First-principles data

A Zn atom (bonded to 4 O at 1.92 to 2.20 Å) in low-density non-crystalline InGaZnO4 (mass density 5.24 g/cm³) (defect-free, quenched sample 8) was studied in HSE06 on r2SCAN geometries (remark: such values missed their lab check; a learned potential made the glass), where its quadrupole coupling C_Q of ⁶⁷Zn equals 38.5 MHz.